Calculated properties

When oxygen vacancy with incorporated hydrogen near the interface between amorphous HfO$_{2}$ and the amorphous In$_{3}$GaZn$_{2}$O$_{8}$ beneath it (a-HfO$_{2}$ side of interface 1, d = 0.1 Å) is calculated with TASK (remark: one site in one model; shallow levels aren't counted; the passivant doesn't stay bonded at the defect; includes a wider rearrangement of the stack), the stable charge with the Fermi level at the VBM of amorphous In3GaZn2O8 is 3 e and the stable charge with the Fermi level at the CBM of amorphous In3GaZn2O8 is 1 e.